Simulation summary

trigonal K3O8V3 (space group P-3m1) by derived from displacements and Berry phases for the dielectric response (r²SCAN+U) → ω_min of the polar optical modes 62 cm^-1
orthorhombic BaIn (space group Cmcm), (010)-oriented surface by r²SCAN+rVV10 → electron work function 2.27 eV